DFT results

Within mBEEF, CsKScBiTe₄ (P2/m) is found to have a directional harmonic mean hole mass ⟨1/m_h*⟩⁻¹ of 0.767 m_0.
Within DFT-PBEsol, Ba₂CaB₂SeS₅ (Cm) is found to have a directional harmonic mean hole mass ⟨1/m_h*⟩⁻¹ of 0.719 m_0, a VRH shear modulus G of 17.08 GPa, a Hill Young's modulus E_H of 45.18 GPa, a maximum phonon frequency at Γ (simulation cell) of 853.0 cm^-1, an alloy formation enthalpy from the C2/m parent compounds Ba₂CaB₂S₆ and Ba₂CaB₂Se₆ of 0.035 meV per atom and a ν (Hill average) of 0.323.
CsBeBr₃ (C2/m) was studied in optPBE-vdW (remark: doubtful), where its directional harmonic mean hole mass ⟨1/m_h*⟩⁻¹ equals 3.082 m_0.
Within MGGAC, ordered YIn₀.₅Al₀.₅N₂ (P3m1) is found to have a directional harmonic mean hole mass ⟨1/m_h*⟩⁻¹ of 0.529 m_0.
BeAg₂TiSe₄ (I4̄) was studied in r2SCAN+rVV10, where its directional harmonic mean hole mass ⟨1/m_h*⟩⁻¹ equals 1.155 m_0.
Within PBEsol+D3(BJ), NaAgS (Cmme) (remark: doubtful: it relaxed to a cell whose proportions differ from the given one's by over 8%) is found to have a directional harmonic mean hole mass ⟨1/m_h*⟩⁻¹ of 0.669 m_0.
Within DFT-PBEsol, Sr₃Lu₄O₉ (R3) is found to have a directional harmonic mean hole mass ⟨1/m_h*⟩⁻¹ of 1.205 m_0.
Within DFT (r2SCAN), BeMg₄SSe₄ (R3m) is found to have a directional harmonic mean hole mass ⟨1/m_h*⟩⁻¹ of 0.650 m_0.
Cu₃Y₃SeS₅ (P31m) was studied in DFT-PBEsol, where its directional harmonic mean hole mass ⟨1/m_h*⟩⁻¹ equals 0.281 m_0, its C11 equals 65.26 GPa, its C12 equals 47.60 GPa, its C13 equals 52.03 GPa and its C33 equals 56.66 GPa.
Within DFT-PBEsol, KAuBr2 (P63/mmc) (remark: doubtful) is found to have a directional harmonic mean hole mass ⟨1/m_h*⟩⁻¹ of 1.594 m_0.
Cs₂ScCl₅ (P4/mmm) was studied in SCAN+rVV10 (remark: doubtful), where its directional harmonic mean hole mass ⟨1/m_h*⟩⁻¹ equals 1.632 m_0.
Sr2ZnSbBi (Cmc21) was studied in DFT-PBEsol (remark: doubtful: the gap is so narrow that the bands may be inverted), where its directional harmonic mean hole mass ⟨1/m_h*⟩⁻¹ equals 0.127 m_0.
CsHI₂ (I4/mcm) was studied in EV93 (remark: doubtful), where its directional harmonic mean hole mass ⟨1/m_h*⟩⁻¹ equals 1.113 m_0.
Na₂Li₂CaP₂ (R3̄m) was studied in DFT-PBEsol (remark: doubtful), where its directional harmonic mean hole mass ⟨1/m_h*⟩⁻¹ equals 0.393 m_0.
Within GLLB-SC, PbZn₄Se₅ (Imm2) (remark: doubtful) is found to have a directional harmonic mean hole mass ⟨1/m_h*⟩⁻¹ of 0.797 m_0.
Mg4SnSiO8 (P3m1) was studied in DFT-PBEsol, where its directional harmonic mean hole mass ⟨1/m_h*⟩⁻¹ equals 3.351 m_0, its VRH shear modulus G equals 38.80 GPa, its Hill Young's modulus E_H equals 103.8 GPa, its C11 equals 145.9 GPa and its C12 equals 78.02 GPa.
Within DFT-PBEsol, NaAlS2 (R-3m) is found to have a directional harmonic mean hole mass ⟨1/m_h*⟩⁻¹ of 0.745 m_0, a VRH shear modulus G of 41.71 GPa, a Hill Young's modulus E_H of 102.7 GPa, a C11 of 141.3 GPa and a C12 of 41.12 GPa.
Ba₆ZrSe₅O₃ (Fmm2) was studied in r2SCAN+D3(BJ)-ATM, where its directional harmonic mean hole mass ⟨1/m_h*⟩⁻¹ equals 1.433 m_0.
BaMgOS (P63mc) was studied in PBEsol+U+D4, where its directional harmonic mean hole mass ⟨1/m_h*⟩⁻¹ equals 2.744 m_0, its VRH shear modulus G equals 25.19 GPa, its Hill Young's modulus E_H equals 66.34 GPa, its C11 equals 95.30 GPa and its C12 equals 49.86 GPa.
LiZrPtGa (F4̄3m) was studied in WC (remark: doubtful), where its directional harmonic mean hole mass ⟨1/m_h*⟩⁻¹ equals 0.735 m_0.
Within DFT-PBEsol, hafnium germanate (C2/m) (remark: doubtful) is found to have a directional harmonic mean hole mass ⟨1/m_h*⟩⁻¹ of 2.240 m_0.
Within hybrid DFT (HSE06), CsYW2O8 (P-3m1) (remark: doubtful) is found to have a directional harmonic mean hole mass ⟨1/m_h*⟩⁻¹ of 3.364 m_0.
ordered ZnIn₁.₅Ga₀.₅O₄ (R3̄m) was studied in DFT-PBEsol (remark: doubtful), where its directional harmonic mean hole mass ⟨1/m_h*⟩⁻¹ equals 1.423 m_0.
AgNaSn₂Br₆ (R3) was studied in SCAN+rVV10, where its directional harmonic mean hole mass ⟨1/m_h*⟩⁻¹ equals 1.099 m_0.